DFT results

| Formula | Symmetry | Case | Theory | Computed largest energy gap near the Fermi level [eV] | Computed energy gap between occupied and unoccupied states [eV] |
|---|---|---|---|---|---|
| CdZn6S7 | R3m | B substituting for Zn (site 2 of 6), 1 in 18 | HSE06 | 2.237 | 0.000 |